Simulation summary

Ra2CaSeO6 [Fm-3m]
functional: PBEsol
calculated lowest direct band-gap energy E_dir: 2.054 eV

C3N5Ta3W5 [No. 6], neutral v_N (site 3 of 5), supercell size: 32 atoms, reference: pure elements
functional: TM
remark: doubtful: it includes the strain energy of another functional's geometry
ΔEf: 1.62 eV